Relaxed structures from a DFT study of these cases:
- tetraisopropoxohafnium adsorbed on a full inhibitor layer of (dimethylamino)trimethylsilane (bound by SiMe3(NMe2) + H* → SiC3H9* + C2H7N; 2.5 per nm²) on amorphous HfO2 with 6.7 OH per nm²
- the reaction O-[C3H9Si]* + Hf(OiPr)4 → O-Hf(OiPr)3* + [C3H9Si]OiPr (Hf(OiPr)4 = tetraisopropoxohafnium) at a full inhibitor layer of (dimethylamino)trimethylsilane (bound by SiMe3(NMe2) + H* → SiC3H9* + C2H7N; 2.5 per nm²) on amorphous HfO2 with 6.7 OH per nm²
- the reaction O-H* + Hf(OiPr)4 → O-Hf(OiPr)3* + iPrOH (Hf(OiPr)4 = tetraisopropoxohafnium) at a full inhibitor layer of (dimethylamino)trimethylsilane (bound by SiMe3(NMe2) + H* → SiC3H9* + C2H7N; 2.5 per nm²) on amorphous HfO2 with 6.7 OH per nm²
- tetraisopropoxohafnium adsorbed on a full inhibitor layer of (dimethylamino)trimethylsilane (bound by SiMe3(NMe2) + H* → SiC3H9* + C2H7N; 2.5 per nm²), less one molecule per cell, on amorphous HfO2 with 6.7 OH per nm²
- the reaction O-H* + Hf(OiPr)4 → O-Hf(OiPr)3* + iPrOH (Hf(OiPr)4 = tetraisopropoxohafnium) at a full inhibitor layer of (dimethylamino)trimethylsilane (bound by SiMe3(NMe2) + H* → SiC3H9* + C2H7N; 2.5 per nm²), less one molecule per cell, on amorphous HfO2 with 6.7 OH per nm²
- the reaction O-[C3H9Si]* + Hf(OiPr)4 → O-Hf(OiPr)3* + [C3H9Si]OiPr (Hf(OiPr)4 = tetraisopropoxohafnium) at a full inhibitor layer of (dimethylamino)trimethylsilane (bound by SiMe3(NMe2) + H* → SiC3H9* + C2H7N; 2.5 per nm²), less one molecule per cell, on amorphous HfO2 with 6.7 OH per nm²

They can include metastable forms and reference structures, such as a clean host or a free molecule. Learned potentials proposed many of the starting structures, and made any amorphous part.

A slab (C21H66Hf29O67Si3), relaxed in r2SCAN+rVV10 with the first 49 atoms held:
186
Lattice="11.0452 0 0 -0.3012 10.8186 0 0 0 32.5" pbc="T T F"
H 3.936 6.808 6
O 4.147 7.473 6.655
H 0.503 1.544 7.021
H 2.618 3.776 7.005
O 1.034 0.885 7.479
O 1.971 3.436 7.627
H 6.892 8.544 7.691
O 1.544 9.102 7.869
O 9.528 8.735 8.066
Hf 3.057 7.979 8.209
H 4.377 10.627 8.22
O 2.018 6.307 8.3
O 4.565 9.685 8.312
O 6.901 8.257 8.61
Hf -0.088 9.996 8.559
O 10.165 4.413 8.75
Hf 2.333 1.742 8.914
O 4.261 1.958 8.916
Hf 1.026 4.792 8.981
H 6.879 6.044 8.958
O 9.872 0.572 9.287
O 6.962 5.309 9.578
O 7.571 2.533 9.751
Hf 8.725 8.243 9.782
O 1.72 0.124 9.932
Hf 5.617 9.168 10.042
O 1.548 3.061 10.13
Hf 8.717 4.309 10.109
O 3.958 7.954 10.117
Hf 5.618 2.347 10.356
O 9.403 6.454 10.389
O 10.53 9.066 10.431
O 5.564 0.263 10.567
Hf 8.797 1.012 10.78
O 7.66 9.826 10.836
O 0.983 5.385 10.872
O 5.046 4.194 10.951
O 6.887 7.56 10.973
O 9.74 2.813 11.216
Hf 6.206 5.764 11.69
O 1.466 8.172 11.661
Hf 0.733 10.249 11.7
Hf -0.152 6.857 11.828
Hf 0.517 3.438 11.92
O 7.726 4.499 11.956
O 4.279 2.079 12.061
O 6.846 1.814 12.203
Hf 3.387 7.977 12.179
O 5.192 9.052 12.168
O 9.966 0.185 12.262
O 4.174 6.125 12.347
O 0.999 1.494 12.352
Hf 5.183 0.307 12.644
O 10.283 5.044 12.595
O 2.783 10.194 12.571
Hf 4.037 3.953 12.811
O 9.402 8.106 12.806
Hf 7.377 8.682 12.757
O 2.066 4.019 13.151
O 6.744 6.884 13.475
O 6.719 10.459 13.485
Hf 7.479 3.154 13.581
O 5.804 4.322 13.6
O 0.44 9.912 13.732
O 0.388 6.875 13.916
Hf 10.779 1.07 13.992
O -0.063 3.16 14.2
O 2.995 8.102 14.245
O 8.849 1.751 14.317
O 4.504 0.002 14.555
Hf 10.237 5.155 14.58
O 3.85 2.783 14.8
O 8.291 4.702 14.845
Hf 10.141 8.613 14.755
Hf 2.251 10.076 14.753
O 6.466 1.877 14.906
H 5.731 4.919 14.948
O 7.917 8.752 14.885
O 1.546 1.234 15.081
Hf 1.866 3.342 15.102
Hf 7.885 0.16 15.158
O 3.206 5.225 15.152
Hf 7.467 6.667 15.397
Hf 1.896 6.82 15.375
O 9.603 10.532 15.387
O 9.501 6.841 15.619
O 0.754 5.03 15.822
Hf 4.827 1.464 15.911
O 5.832 5.362 15.869
O 0.982 8.641 15.866
O 3.086 10.814 16.685
O 6.646 0.259 16.836
Hf 4.17 4.88 16.929
O 2.573 3.426 17.155
O 2.914 6.621 17.211
O 6.927 7.379 17.164
H 0.215 1.355 17.331
H 10.473 2.945 17.314
H 2.752 0.136 17.393
O 5.149 2.984 17.38
H 6.055 3.115 17.678
H 6.341 6.875 17.74
C 0.041 2.264 17.915
H 2.893 7.126 18.027
H 8.366 8.913 18.023
H 9.182 10.499 18.027
Si 6.732 10.731 18.417
Si 1.632 3.066 18.485
C 8.393 9.9 18.49
H 5.226 8.807 18.55
O 4.878 5.525 18.679
H 0.197 7.828 18.737
H 10.493 1.987 18.793
H 0.714 5.329 18.756
H 0.523 9.556 18.839
H 7.859 2.223 18.898
C 5.376 9.704 19.155
H 4.433 10.258 19.19
H 2.413 0.82 19.309
C 0.684 8.598 19.338
C 7.168 1.517 19.374
C 1.258 4.635 19.401
H 1.76 8.4 19.368
H 6.199 2.004 19.497
H 3.664 2.058 19.478
H 8.664 9.768 19.543
C 2.592 1.869 19.564
H 2.164 5.143 19.741
H 7.656 5.597 19.853
H 7.203 7.294 19.901
H 5.626 9.402 20.175
H 0.637 4.443 20.281
Si 5.228 5.794 20.256
H 3.892 7.905 20.275
H 7.558 1.315 20.376
C 7.02 6.323 20.37
H 2.322 1.981 20.618
H 10.114 8.897 20.702
C 0.131 8.62 20.752
H 8.888 3.503 20.866
H 5.689 3.45 21.01
C 4.066 7.082 20.968
H 3.971 3.848 21.139
H -0.006 2.272 21.201
H 3.093 6.655 21.227
H 0.767 10.634 21.226
C 4.982 4.241 21.268
O 0.216 7.33 21.325
H 7.362 6.377 21.408
H 9.64 1.256 21.58
C 0.856 9.625 21.633
H 1.916 9.367 21.702
C 10.199 2.145 21.885
C 9.31 3.379 21.874
H 4.481 7.521 21.881
H 7.441 8.717 22.131
O 10.083 4.519 22.161
H 5.111 4.461 22.333
H 7.522 2.421 22.643
H 0.435 9.625 22.642
Hf 10.598 6.263 22.796
H 10.598 1.974 22.887
C 8.173 3.267 22.875
H 7.571 4.177 22.866
H 8.707 9.72 22.863
C 7.802 9.144 23.07
H 2.372 4.013 23.189
H 6.462 6.756 23.474
H 7.041 9.823 23.461
O 9.109 7.2 23.551
H 3.582 6.209 23.66
H 8.578 3.128 23.881
O 0.945 6.067 24.117
C 8.099 8.032 24.066
C 2.097 3.968 24.247
H 1.151 3.431 24.331
C 6.865 7.204 24.386
C 3.263 6.155 24.703
H 2.867 3.405 24.778
C 1.962 5.377 24.804
H 6.086 7.825 24.833
H 8.474 8.48 24.997
H 7.113 6.402 25.083
H 3.13 7.171 25.075
H 4.051 5.67 25.283
H 1.668 5.315 25.861

A slab (C21H66Hf29O67Si3), relaxed in r2SCAN+rVV10 with the first 49 atoms held:
186
Lattice="11.0452 0 0 -0.3012 10.8186 0 0 0 32.5" pbc="T T F"
H 3.936 6.808 6
O 4.147 7.473 6.655
H 0.503 1.544 7.021
H 2.618 3.776 7.005
O 1.034 0.885 7.479
O 1.971 3.436 7.627
H 6.892 8.544 7.691
O 1.544 9.102 7.869
O 9.528 8.735 8.066
Hf 3.057 7.979 8.209
H 4.377 10.627 8.22
O 2.018 6.307 8.3
O 4.565 9.685 8.312
O 6.901 8.257 8.61
Hf -0.088 9.996 8.559
O 10.165 4.413 8.75
Hf 2.333 1.742 8.914
O 4.261 1.958 8.916
Hf 1.026 4.792 8.981
H 6.879 6.044 8.958
O 9.872 0.572 9.287
O 6.962 5.309 9.578
O 7.571 2.533 9.751
Hf 8.725 8.243 9.782
O 1.72 0.124 9.932
Hf 5.617 9.168 10.042
O 1.548 3.061 10.13
Hf 8.717 4.309 10.109
O 3.958 7.954 10.117
Hf 5.618 2.347 10.356
O 9.403 6.454 10.389
O 10.53 9.066 10.431
O 5.564 0.263 10.567
Hf 8.797 1.012 10.78
O 7.66 9.826 10.836
O 0.983 5.385 10.872
O 5.046 4.194 10.951
O 6.887 7.56 10.973
O 9.74 2.813 11.216
Hf 6.206 5.764 11.69
O 1.466 8.172 11.661
Hf 0.733 10.249 11.7
Hf -0.152 6.857 11.828
Hf 0.517 3.438 11.92
O 7.726 4.499 11.956
O 4.279 2.079 12.061
O 6.846 1.814 12.203
Hf 3.387 7.977 12.179
O 5.192 9.052 12.168
O 9.962 0.183 12.265
O 4.172 6.122 12.348
O 0.995 1.494 12.355
Hf 5.179 0.306 12.643
O 10.289 5.045 12.602
O 2.783 10.195 12.568
Hf 4.034 3.954 12.811
O 9.404 8.102 12.8
Hf 7.38 8.695 12.752
O 2.064 4.005 13.159
O 6.742 6.891 13.468
O 6.712 10.463 13.492
Hf 7.489 3.147 13.581
O 5.807 4.313 13.59
O 0.439 9.916 13.733
O 0.384 6.882 13.921
Hf 10.778 1.07 13.998
O -0.065 3.162 14.217
O 3 8.106 14.241
O 8.849 1.742 14.316
O 4.503 0.015 14.553
Hf 10.239 5.158 14.589
O 3.856 2.792 14.828
O 8.295 4.698 14.832
Hf 10.138 8.612 14.752
Hf 2.25 10.083 14.754
O 6.479 1.884 14.928
H 5.761 4.876 14.923
O 7.933 8.762 14.862
O 1.542 1.24 15.089
Hf 1.864 3.344 15.119
O 3.208 5.222 15.138
Hf 7.887 0.152 15.169
Hf 7.449 6.669 15.373
Hf 1.903 6.828 15.373
O 9.608 10.533 15.4
O 9.485 6.845 15.626
O 0.763 5.044 15.83
O 5.858 5.317 15.849
Hf 4.838 1.459 15.921
O 0.993 8.646 15.865
O 3.375 0.002 16.674
O 6.638 0.23 16.843
Hf 4.188 4.873 16.896
O 6.77 7.484 17.039
O 2.578 3.436 17.179
O 2.956 6.629 17.19
H 2.733 0.178 17.368
H 0.069 1.563 17.374
O 5.158 2.985 17.411
H 6.143 7.002 17.594
H 6.083 3.097 17.657
H 10.486 3.205 17.668
H 3.111 7.215 17.934
H 8.263 8.815 17.983
C 0.042 2.393 18.088
H 9.088 10.386 18.187
H 0.519 6.871 18.324
H 7.736 4.225 18.389
H 10.412 8.204 18.368
Si 6.632 10.614 18.429
H 1.681 9.035 18.546
C 8.272 9.75 18.545
Si 1.756 2.962 18.555
O 4.989 5.664 18.566
H 5.099 8.673 18.604
H 8.135 5.907 18.707
H 4.249 10.199 18.862
H 10.584 2.029 18.99
C 0.104 7.66 18.954
H 7.908 1.985 19.083
C 5.173 9.656 19.07
H 2.254 0.58 19.198
H 3.739 1.562 19.156
C 7.718 5.002 19.16
C 2.676 1.568 19.404
H 0.994 5.161 19.442
C 1.188 8.605 19.433
C 7.105 1.344 19.46
H 6.191 1.933 19.524
H 8.502 9.516 19.59
C 1.696 4.387 19.75
Si 6.009 5.397 19.823
H 2.744 7.104 19.815
H 10.644 7.199 19.811
H 2.681 4.845 19.864
H 8.395 4.684 19.957
H 5.25 9.523 20.151
O 0.598 9.67 20.159
C 2.231 7.929 20.314
H 4.825 3.254 20.36
H 6.737 7.71 20.433
H 7.377 1.058 20.48
H 2.604 1.701 20.488
H 2.982 8.655 20.631
H 1.394 4.021 20.735
C 5.3 4.058 20.923
C 6.146 6.917 20.895
H 5.15 7.312 21.109
H 8.874 2.736 21.205
H 1.748 7.509 21.202
H 10.358 3.673 21.44
H 4.896 0.728 21.648
H 6.066 3.61 21.562
H 4.537 4.491 21.577
H 6.609 6.66 21.85
O 10.842 1.129 22.006
C 9.554 3.145 21.955
Hf 0.556 10.321 21.987
H 8.943 7.385 22.065
H 4.518 9.116 22.42
H 0.152 6.386 22.524
H 9.002 3.867 22.564
C 4.683 1.028 22.678
H 4.156 1.982 22.652
O 2.314 10.653 22.681
H 8.302 0.845 22.798
C 10.105 2.021 22.814
C 8.841 7.623 23.127
O 10.788 9.001 23.108
H 5.633 1.172 23.2
H 8.203 8.503 23.22
C 4.248 9.445 23.425
C 3.538 10.787 23.364
C 8.992 1.271 23.531
H 10.786 2.45 23.566
C 0.08 6.672 23.577
H 8.349 6.783 23.623
C 10.211 7.879 23.728
H 1.081 6.9 23.946
H 3.604 8.688 23.875
H 5.164 9.518 24.015
H 9.399 0.456 24.133
H 10.733 5.819 24.135
H 8.431 1.942 24.186
H 3.617 0.298 24.389
H 10.1 8.11 24.797

A slab (C21H66Hf29O67Si3), relaxed in r2SCAN+rVV10 with the first 49 atoms held:
186
Lattice="11.0452 0 0 -0.3012 10.8186 0 0 0 32.5" pbc="T T F"
H 3.936 6.808 6
O 4.147 7.473 6.655
H 0.503 1.544 7.021
H 2.618 3.776 7.005
O 1.034 0.885 7.479
O 1.971 3.436 7.627
H 6.892 8.544 7.691
O 1.544 9.102 7.869
O 9.528 8.735 8.066
Hf 3.057 7.979 8.209
H 4.377 10.627 8.22
O 2.018 6.307 8.3
O 4.565 9.685 8.312
O 6.901 8.257 8.61
Hf -0.088 9.996 8.559
O 10.165 4.413 8.75
Hf 2.333 1.742 8.914
O 4.261 1.958 8.916
Hf 1.026 4.792 8.981
H 6.879 6.044 8.958
O 9.872 0.572 9.287
O 6.962 5.309 9.578
O 7.571 2.533 9.751
Hf 8.725 8.243 9.782
O 1.72 0.124 9.932
Hf 5.617 9.168 10.042
O 1.548 3.061 10.13
Hf 8.717 4.309 10.109
O 3.958 7.954 10.117
Hf 5.618 2.347 10.356
O 9.403 6.454 10.389
O 10.53 9.066 10.431
O 5.564 0.263 10.567
Hf 8.797 1.012 10.78
O 7.66 9.826 10.836
O 0.983 5.385 10.872
O 5.046 4.194 10.951
O 6.887 7.56 10.973
O 9.74 2.813 11.216
Hf 6.206 5.764 11.69
O 1.466 8.172 11.661
Hf 0.733 10.249 11.7
Hf -0.152 6.857 11.828
Hf 0.517 3.438 11.92
O 7.726 4.499 11.956
O 4.279 2.079 12.061
O 6.846 1.814 12.203
Hf 3.387 7.977 12.179
O 5.192 9.052 12.168
O 9.963 0.184 12.263
O 4.171 6.124 12.345
O 0.996 1.491 12.356
Hf 5.186 0.308 12.639
O 10.281 5.045 12.588
O 2.778 10.192 12.565
Hf 4.034 3.959 12.809
O 9.401 8.105 12.815
Hf 7.374 8.674 12.765
O 2.064 4.01 13.146
O 6.747 6.876 13.472
O 6.72 10.456 13.499
Hf 7.481 3.153 13.583
O 5.804 4.318 13.592
O 0.435 9.913 13.736
O 0.404 6.875 13.907
Hf 10.77 1.067 13.994
O -0.069 3.16 14.196
O 3.004 8.109 14.25
O 8.844 1.745 14.322
O 4.493 0.012 14.538
Hf 10.248 5.154 14.57
Hf 2.248 10.078 14.749
O 3.852 2.8 14.832
O 8.3 4.702 14.838
Hf 10.142 8.614 14.759
O 6.477 1.884 14.926
H 5.711 4.963 14.907
O 7.906 8.738 14.902
O 1.53 1.238 15.091
Hf 1.86 3.34 15.101
O 3.209 5.222 15.126
Hf 7.871 0.161 15.175
Hf 7.494 6.645 15.405
Hf 1.909 6.814 15.375
O 9.59 10.527 15.397
O 9.526 6.837 15.611
O 0.768 5.047 15.805
O 5.815 5.388 15.835
Hf 4.828 1.448 15.913
O 0.986 8.635 15.872
O 3.074 10.815 16.666
O 6.543 0.205 16.808
Hf 4.179 4.842 16.901
H 10.657 2.265 17.047
O 2.508 3.446 17.161
O 2.944 6.571 17.219
O 7.12 7.209 17.256
H 2.744 0.159 17.373
O 5.087 2.942 17.419
H 4.883 8.539 17.479
H 10.316 3.917 17.618
H 6.372 6.846 17.746
H 5.945 3.019 17.85
C 10.765 2.96 17.888
H 8.386 9.113 17.937
H 3.065 7.111 18.005
H 10.702 7.025 18.167
H 1.782 8.607 18.332
Si 6.293 10.359 18.344
Si 1.497 3.126 18.447
C 4.996 9.029 18.448
H 8.695 10.782 18.486
H 7.578 3.569 18.592
O 5.02 5.531 18.597
C 8.065 9.895 18.627
H 1.446 0.665 18.685
H 10.182 2.539 18.715
H 8.157 5.221 18.686
H 4.038 9.484 18.706
H 10.664 9.456 18.809
H 3.03 1.291 19.215
C 1.954 1.481 19.211
C 7.627 4.445 19.246
H 1.383 5.45 19.2
H 9.313 7.432 19.174
C 10.4 7.361 19.164
H 5.232 8.27 19.194
H 5.159 1.272 19.425
C 1.509 8.658 19.388
C -0.004 8.694 19.505
C 6.145 0.84 19.606
H 8.248 9.536 19.643
H 6.866 1.66 19.664
C 1.668 4.509 19.673
H 1.941 9.565 19.816
Si 5.998 5.157 19.861
H 10.706 6.61 19.898
H 1.926 7.801 19.93
H 2.691 4.611 20.039
H 8.254 4.16 20.098
H 1.613 1.428 20.249
H 7.059 7.374 20.269
H 4.612 3.17 20.471
H 1.014 4.349 20.535
H 6.111 0.37 20.594
C 6.446 6.677 20.847
O 10.666 9.08 20.812
H 10.222 1.841 21.042
C 5.125 3.967 21.012
H 5.558 7.208 21.198
H 3.951 9.472 21.283
H 4.382 4.49 21.622
H 3.723 1.117 21.705
H 5.833 3.492 21.696
H 7.022 6.385 21.728
H 7.959 1.063 21.918
H 10.046 3.358 21.947
C 10.401 2.326 22.007
H 0.433 2.342 22.193
H 9.423 6.209 22.289
H 0.92 6.254 22.309
C 4.036 9.322 22.362
H 3.727 8.3 22.593
H 5.084 9.439 22.647
Hf -0.032 9.584 22.632
C 3.833 0.937 22.777
O 1.808 10.097 22.767
C 8.181 1.522 22.884
H 7.766 2.533 22.892
H 4.87 1.143 23.052
C 9.684 1.551 23.104
C 3.158 10.319 23.101
O 10.178 0.238 23.162
H 3.186 1.634 23.313
C 0.892 6.071 23.388
C 9.417 6.069 23.375
H 0.929 4.991 23.551
H 9.357 5 23.592
H 7.695 0.938 23.666
H 1.779 6.52 23.839
H 8.53 6.556 23.781
O 10.668 8.07 23.781
C 10.673 6.676 23.98
H 9.891 2.033 24.072
H 3.27 10.156 24.182
H 10.666 6.498 25.065

A slab (C9H38Hf28O63Si3), relaxed in r2SCAN+rVV10 with the first 49 atoms held:
141
Lattice="11.0452 0 0 -0.3012 10.8186 0 0 0 30" pbc="T T F"
H 3.936 6.808 6
O 4.147 7.473 6.655
H 0.503 1.544 7.021
H 2.618 3.776 7.005
O 1.034 0.885 7.479
O 1.971 3.436 7.627
H 6.892 8.544 7.691
O 1.544 9.102 7.87
O 9.528 8.735 8.066
Hf 3.057 7.979 8.209
H 4.377 10.627 8.22
O 2.018 6.307 8.3
O 4.565 9.685 8.312
O 6.901 8.257 8.61
Hf -0.088 9.996 8.559
O 10.165 4.413 8.75
Hf 2.333 1.742 8.914
O 4.261 1.958 8.916
Hf 1.026 4.792 8.981
H 6.879 6.044 8.958
O 9.872 0.572 9.287
O 6.962 5.309 9.578
O 7.571 2.533 9.751
Hf 8.725 8.243 9.782
O 1.72 0.124 9.932
Hf 5.617 9.168 10.042
O 1.548 3.061 10.13
Hf 8.717 4.309 10.109
O 3.958 7.954 10.117
Hf 5.618 2.347 10.356
O 9.403 6.454 10.389
O 10.53 9.066 10.431
O 5.564 0.263 10.567
Hf 8.797 1.012 10.78
O 7.66 9.826 10.836
O 0.983 5.385 10.872
O 5.046 4.194 10.951
O 6.887 7.56 10.973
O 9.74 2.813 11.216
Hf 6.206 5.764 11.69
O 1.466 8.172 11.661
Hf 0.733 10.249 11.7
Hf -0.152 6.857 11.828
Hf 0.517 3.438 11.92
O 7.726 4.499 11.956
O 4.279 2.079 12.061
O 6.846 1.814 12.203
Hf 3.387 7.977 12.179
O 5.192 9.052 12.168
O 9.964 0.182 12.263
O 4.172 6.123 12.347
O 0.995 1.493 12.351
Hf 5.177 0.304 12.641
O 10.285 5.045 12.594
O 2.783 10.193 12.567
Hf 4.036 3.958 12.807
O 9.402 8.103 12.804
Hf 7.377 8.688 12.758
O 2.068 4.004 13.152
O 6.738 6.887 13.469
O 6.71 10.46 13.497
Hf 7.488 3.146 13.581
O 5.807 4.311 13.586
O 0.438 9.913 13.733
O 0.392 6.881 13.917
Hf 10.776 1.069 13.993
O -0.067 3.163 14.204
O 2.998 8.109 14.248
O 8.849 1.741 14.311
O 4.494 0.021 14.55
Hf 10.242 5.16 14.578
O 8.297 4.697 14.833
Hf 10.138 8.611 14.755
Hf 2.246 10.083 14.756
O 6.486 1.887 14.94
O 3.863 2.808 14.858
H 5.745 4.887 14.915
O 7.925 8.753 14.874
O 1.543 1.241 15.081
Hf 1.861 3.345 15.109
O 3.207 5.232 15.132
Hf 7.885 0.155 15.171
Hf 7.461 6.651 15.38
Hf 1.901 6.827 15.384
O 9.604 10.533 15.396
O 9.495 6.84 15.619
O 0.76 5.048 15.817
O 5.845 5.318 15.844
Hf 4.843 1.451 15.929
O 0.987 8.645 15.871
O 3.378 0.004 16.679
O 6.616 0.21 16.835
Hf 4.181 4.848 16.893
O 6.882 7.383 17.113
H 10.967 1.689 17.228
O 2.518 3.458 17.168
O 2.95 6.594 17.217
H 2.759 0.145 17.4
H 10.339 3.352 17.363
O 5.077 2.936 17.455
H 6.207 6.945 17.647
H 4.778 8.761 17.759
C 10.895 2.566 17.88
H 5.949 3.009 17.858
H 8.414 8.873 17.886
H 3.075 7.137 17.999
H 7.601 3.761 18.215
H 8.954 10.525 18.285
Si 6.497 10.399 18.377
Si 1.534 3.125 18.469
H 8.212 5.369 18.529
C 8.234 9.735 18.527
O 5.03 5.599 18.565
C 5.06 9.251 18.691
H 10.302 2.268 18.751
H 0.92 5.462 18.939
C 7.686 4.527 18.992
H 4.203 9.827 19.05
H 1.841 0.752 19.178
H 3.365 1.651 19.301
H 5.291 8.484 19.43
C 2.285 1.714 19.452
H 7.471 1.723 19.481
C 1.393 4.66 19.512
C 6.688 0.974 19.618
H 5.722 1.479 19.594
H 8.432 9.431 19.559
Si 6.095 5.196 19.746
H 8.339 4.122 19.771
H 2.374 5.014 19.844
H 7.154 7.409 20.12
H 4.715 3.219 20.384
H 0.788 4.471 20.402
H 2.111 1.843 20.523
H 6.806 0.563 20.626
C 6.637 6.679 20.744
C 5.256 4.002 20.916
H 5.801 7.174 21.244
H 4.529 4.547 21.525
H 7.336 6.353 21.521
H 5.963 3.521 21.595

A slab (C9H38Hf28O63Si3), relaxed in r2SCAN+rVV10 with the first 49 atoms held:
141
Lattice="11.0452 0 0 -0.3012 10.8186 0 0 0 30" pbc="T T F"
H 3.936 6.808 6
O 4.147 7.473 6.655
H 0.503 1.544 7.021
H 2.618 3.776 7.005
O 1.034 0.885 7.479
O 1.971 3.436 7.627
H 6.892 8.544 7.691
O 1.544 9.102 7.87
O 9.528 8.735 8.066
Hf 3.057 7.979 8.209
H 4.377 10.627 8.22
O 2.018 6.307 8.3
O 4.565 9.685 8.312
O 6.901 8.257 8.61
Hf -0.088 9.996 8.559
O 10.165 4.413 8.75
Hf 2.333 1.742 8.914
O 4.261 1.958 8.916
Hf 1.026 4.792 8.981
H 6.879 6.044 8.958
O 9.872 0.572 9.287
O 6.962 5.309 9.578
O 7.571 2.533 9.751
Hf 8.725 8.243 9.782
O 1.72 0.124 9.932
Hf 5.617 9.168 10.042
O 1.548 3.061 10.13
Hf 8.717 4.309 10.109
O 3.958 7.954 10.117
Hf 5.618 2.347 10.356
O 9.403 6.454 10.389
O 10.53 9.066 10.431
O 5.564 0.263 10.567
Hf 8.797 1.012 10.78
O 7.66 9.826 10.836
O 0.983 5.385 10.872
O 5.046 4.194 10.951
O 6.887 7.56 10.973
O 9.74 2.813 11.216
Hf 6.206 5.764 11.69
O 1.466 8.172 11.661
Hf 0.733 10.249 11.7
Hf -0.152 6.857 11.828
Hf 0.517 3.438 11.92
O 7.726 4.499 11.956
O 4.279 2.079 12.061
O 6.846 1.814 12.203
Hf 3.387 7.977 12.179
O 5.192 9.052 12.168
O 9.964 0.181 12.263
O 4.173 6.122 12.345
O 0.995 1.493 12.351
Hf 5.176 0.304 12.643
O 10.287 5.045 12.596
O 2.785 10.194 12.568
Hf 4.037 3.957 12.809
O 9.403 8.103 12.799
Hf 7.379 8.694 12.753
O 2.069 4.001 13.155
O 6.739 6.89 13.469
O 6.709 10.463 13.493
Hf 7.489 3.145 13.582
O 5.808 4.31 13.588
O 0.44 9.914 13.733
O 0.384 6.883 13.921
Hf 10.778 1.069 13.994
O -0.066 3.162 14.206
O 2.995 8.108 14.245
O 8.85 1.739 14.31
O 4.497 0.022 14.554
Hf 10.237 5.159 14.581
O 8.295 4.694 14.83
Hf 10.138 8.611 14.753
Hf 2.249 10.082 14.757
O 6.485 1.885 14.94
O 3.863 2.804 14.857
H 5.76 4.869 14.924
O 7.933 8.762 14.862
O 1.544 1.242 15.084
Hf 1.862 3.344 15.111
O 3.212 5.236 15.131
Hf 7.889 0.15 15.168
Hf 7.447 6.662 15.373
Hf 1.898 6.828 15.382
O 9.609 10.534 15.397
O 9.482 6.842 15.623
O 0.76 5.044 15.817
Hf 4.845 1.454 15.932
O 5.858 5.305 15.851
O 0.987 8.644 15.87
O 3.378 0.002 16.683
O 6.649 0.214 16.848
Hf 4.182 4.86 16.892
O 6.775 7.472 17.042
O 2.537 3.457 17.17
O 2.928 6.596 17.213
H -0.028 1.673 17.255
H 2.743 0.157 17.388
O 5.105 2.954 17.45
H 10.365 3.322 17.437
H 6.134 6.997 17.588
H 6.002 3.041 17.794
C 10.944 2.535 17.927
H 8.341 8.79 17.939
H 3.037 7.131 18.003
H 7.632 4.117 18.096
H 9.116 10.385 18.118
Si 6.669 10.571 18.424
Si 1.582 3.12 18.492
O 5.008 5.657 18.549
C 8.329 9.725 18.499
H 8.24 5.677 18.603
H 5.074 8.67 18.561
H 10.374 2.208 18.804
H 0.936 5.452 18.95
H 4.303 10.218 18.921
H 7.895 1.974 19.039
C 7.722 4.782 18.961
C 5.206 9.622 19.075
H 1.974 0.76 19.22
H 3.464 1.715 19.321
C 7.151 1.294 19.464
C 2.384 1.741 19.479
C 1.429 4.663 19.523
H 8.578 9.502 19.541
H 6.215 1.84 19.587
H 8.372 4.29 19.689
Si 6.095 5.331 19.734
H 2.408 5.035 19.84
H 6.957 7.622 20.109
H 5.305 9.435 20.146
H 4.845 3.262 20.366
H 0.839 4.472 20.423
H 7.498 1.025 20.466
H 2.212 1.875 20.55
C 6.5 6.853 20.733
C 5.336 4.078 20.898
H 5.613 7.276 21.209
H 4.574 4.573 21.508
H 7.212 6.596 21.523
H 6.072 3.643 21.579
